DFT results

a-In-Ga-O (cation ratio In:Ga = 1:2), O atom (neighbours Ga at 1.82 Å (which has 4 O), Ga at 1.83 Å (4 O), In at 2.55 Å (5 O); 2.4 Å from the defect) at interstitial H (charge -1; as H on metal; nearest metals Ga at 1.8 Å, In at 2.0 Å, In at 2.1 Å, Ga at 3.0 Å and Ga at 3.6 Å); LAK ΔSCF on r2SCAN geometries (remark: not checked against measurements; a learned potential made the glass; usually not the lowest form at this charge; without the cell's charged background, about 0.2 eV higher per unit of positive charge); O 1s core-level binding energy shift relative to the O average in the defect-free film: -0.47 eV
anation of [Mn(H2O)6]³⁺ by H2PO4⁻ in aqueous medium to yield [Mn(H2PO4)(H2O)5]²⁺ and H2O, ligand, in any protonation state: phosphate; ωB97M-V/SMD//B3LYP-D4 with 12 explicit outer waters (remark: this method missed its lab check; the method's mean absolute error on like measurements is 2.5 log units); log10 of the stability constant at 25 °C: 2.3; standard molar Gibbs energy of reaction at 25 °C: -13.3 kJ/mol
loss of the hmds ligand from gas-phase GaH2(hmds) to give GaH2, hmds: bis(trimethylsilyl)amido; B2GP-PLYP-D3(BJ)//ωB97X-D3(BJ) (remark: not checked against measurements); bond strength (BDE, 0 K): 4.28 eV
wurtzite aluminum nitride (space group P63mc), Y_Al–Va_Al pair, charge 0, spin 3/2, about Cs symmetry, nucleus: Y with 5 N at 2.15 to 2.61 Å, part of the defect, 4.28 Å from the atom with the most spin; PBEsol on HSE06 geometries (remark: the isotropic part lacks core polarization); ⁸⁹Y isotropic hyperfine coupling constant: 2.23 MHz; anisotropic ⁸⁹Y hyperfine parameter b (A∥ = a + 2b): -0.54 MHz